[DFT (r2SCAN)] a-InGaZnO4 cooled at a rate of 3 × 10¹² K/s, In atom (with a share of the trapped electrons; neighbours O at 2.19, 2.24, 2.29 and 2.33 Å; H at 1.96 Å; nearest metal In at 2.93 Å; 1.81 Å from the defect) at an O vacancy holding one H (charge -1; as H on metal; the missing O was bonded to 2 In and 1 Zn; nearest metals In at 1.8 Å, In at 1.8 Å, Zn at 2.0 Å, Ga at 3.0 Å and Ga at 3.4 Å) (remark: a learned potential made the glass; metals trap two of the electrons, and in HSE06 such forms are almost never as stable as charge +1): number of s electrons gained within the atom's sphere on introducing the defect = 0.07